First-principles data

mBJ run on BeTe (P42/mnm) finished: absorption edge at α = 10 μm⁻¹ = 4.148 eV, power reflection coefficient at 589 nm = 20.79 %, refractive index at a wavelength of 589 nm = 2.676, imaginary part of the refractive index at 589 nm = 0.000, refractive index at a wavelength of 193 nm = 1.843, imaginary part of the refractive index at 193 nm = 2.900; vs measured: BeTe (F-43m): refractive index = 2.65 (at 589 nm)
HSE06 run on NaInF2Cl2 (P4/mmm) finished: absorption edge at α = 10 μm⁻¹ = 5.996 eV, power reflection coefficient at 589 nm = 4.541 %, refractive index at a wavelength of 589 nm = 1.542, imaginary part of the refractive index at 589 nm = 0.000, refractive index at a wavelength of 193 nm = 1.768, imaginary part of the refractive index at 193 nm = 0.202
PBEsol run on KO (P4_2/mnm) finished: absorption edge at α = 10 μm⁻¹ = 5.197 eV, power reflection coefficient at 589 nm = 7.692 %, refractive index at a wavelength of 589 nm = 1.757, imaginary part of the refractive index at 589 nm = 0.110, refractive index at a wavelength of 193 nm = 1.681, imaginary part of the refractive index at 193 nm = 0.275
r2SCAN run on CsAuO2 (C2/m) finished: absorption edge at α = 10 μm⁻¹ = 3.156 eV, power reflection coefficient at 589 nm = 16.30 %, refractive index at a wavelength of 589 nm = 2.354, imaginary part of the refractive index at 589 nm = 0.015, refractive index at a wavelength of 193 nm = 1.991
r2SCAN run on Na2TiTeO6 (Fm-3m) finished: absorption edge at α = 10 μm⁻¹ = 3.544 eV, power reflection coefficient at 589 nm = 14.39 %, refractive index at a wavelength of 589 nm = 2.222, imaginary part of the refractive index at 589 nm = 0.000, refractive index at a wavelength of 193 nm = 1.637, imaginary part of the refractive index at 193 nm = 0.746
mTASK run on Sb3O4Br (P4/mmm) finished: absorption edge at α = 10 μm⁻¹ = 3.647 eV, power reflection coefficient at 589 nm = 17.87 %, refractive index at a wavelength of 589 nm = 2.464, imaginary part of the refractive index at 589 nm = 0.000, refractive index at a wavelength of 193 nm = 2.495, imaginary part of the refractive index at 193 nm = 1.449
CAM-B3LYP run on YBiCu2O4 (P-3m1), periodic 1/1 multilayer finished: absorption edge at α = 10 μm⁻¹ = 6.835 eV, power reflection coefficient at 589 nm = 9.803 %, refractive index at a wavelength of 589 nm = 1.912, imaginary part of the refractive index at 589 nm = 0.000, refractive index at a wavelength of 193 nm = 2.401, imaginary part of the refractive index at 193 nm = 0.016
PBEsol run on 2H delafossite YCuO2 finished: absorption edge at α = 10 μm⁻¹ = 2.854 eV, power reflection coefficient at 589 nm = 18.82 %, refractive index at a wavelength of 589 nm = 2.532, imaginary part of the refractive index at 589 nm = 0.000, refractive index at a wavelength of 193 nm = 1.822